Formula & Space group & Theory & Theoretical band gap [eV] \\
\hline
WSc$_2$SrBa$_2$O$_9$ & P-3m1 & DFT-HSE06 & 3.83 \\
Mo$_8$Na$_3$N$_{12}$ & C2/m & DFT-HSE06 & 0.00 \\
CaC2 & P63/mmc & HSE06+D3 & 2.97 \\
ScS$_2$H & R3m & DFT-HSE06 & 2.92 \\
Bi$_3$Sr$_5$ & P6$_3$/mcm & DFT-r2SCAN & 0.00 \\
cubic strontium zirconate & Pm-3m & DFT-HSE06 & 4.87 \\
Bi$_6$CaS$_9$ & P-31m & r2SCAN+rVV10 & 0.00 \\
AlB3O6 & C2/m & DFT-HSE06 & 7.21 \\
Al$_{16}$In$_{15}$TcSb$_{31}$Te & Cm & DFT-HSE06 & 0.88 \\
Ir$_3$Co & I4/mmm & DFT-r2SCAN & 0.00 \\
Ga$_6$Rb$_3$Ge$_7$As$_4$ & F-43m & DFT-HSE06 & 0.00 \\
KCu2PSe4 & P213 & DFT-HSE06 & 1.71 \\
Na$_2$AsSe$_2$S & C2/m & r2SCAN+rVV10 & 1.57 \\
Hf$_2$MgLiB$_6$ & P2$_1$/m & DFT-r2SCAN & 0.00 \\
Na$_4$Sb$_2$O$_5$ & P-1 & DFT-r2SCAN & 2.69 \\
Lu2UO6 & P42/mnm & DFT-HSE06 & 3.88 \\